Calculated properties

Crystal & Symmetry & System & Theory & Result & measured \\
\hline
Heusler Ni2MnSb & - & uniaxial [001] strain of +2%, laterally clamped & DFT-PBEsol & mean NN distance 2.603 angstrom; shortest Sb–neighbor distance in the first coordination shell 2.603 angstrom; largest Sb–ligand distance in the first coordination shell 2.603 angstrom & - \\
MnCsC3N3 & Fm-3m, cubic & uniaxial [111] strain of -2.25% & DFT-r2SCAN & average DOS within approximately ±0.4 eV of the Fermi level 0.211 states/eV per atom; spin polarisation near the Fermi level -100 %; maximum spin magnetic moment on a single atom 1.488 μB & - \\
Ga2Co & P4/mmm, tetragonal & - & WC & average DOS within approximately ±0.2 eV of the Fermi level 0.549 states/eV per atom; Fermi-surface average of v_F 5.331 10⁵ m/s & - \\
PdPtGeSi & P4mm, tetragonal & - & rSCAN & average DOS within approximately ±0.2 eV of the Fermi level 0.172 states/eV per atom; Fermi-surface average of v_F 8.478 10⁵ m/s & - \\
In5AlP6 & Pm & - & r2SCANh & computed band gap 1.88 eV & - \\
InLa6Se8 & Fm-3m, cubic & - & PBEsol+U+SOC & average DOS within approximately ±0.4 eV of the Fermi level 0.411 states/eV per atom & - \\
Fe3DyB2 & P6/mmm, hexagonal & shear strain of +2.25% between the [11-20] and [0001] directions & PBEsol+DMFT & largest paramagnetic-state d-shell local moment at long times 0.581 μB; highest instantaneous on-site magnetic moment of the d electrons 1.791 μB; mass enhancement factor 1.767 & - \\
Zn2LaSrSi2 & P-3m1, trigonal & (0001) biaxial strain, ε_∥ = +2.25%, ε_⊥ = 0 & DFT-PBEsol & average DOS within approximately ±0.2 eV of the Fermi level 0.424 states/eV per atom; strain energy 12.09 meV per atom; average in-plane stress (tensile positive) 3.784 GPa & - \\
Rh2YSi2 & I4/mmm, tetragonal & - & DFT-PBEsol & average DOS within approximately ±0.4 eV of the Fermi level 0.431 states/eV per atom; highest Γ-point phonon frequency of the simulation cell 455.1 cm⁻¹ & - \\
ZnCo2Zr & Fm-3m, cubic & - & OFR2 & volume 13.2 Å³/atom & - \\
Na6AsPS8 & Pm & -1% uniaxial strain along [001] & PET-OMAD-S (machine-learned potential) & volume 26.3 Å³/atom & - \\
CdS & R3m & - & PBE0 & computed band gap 2.82 eV & CdS (hexagonal, P63mc): band gap = 2.42 eV \\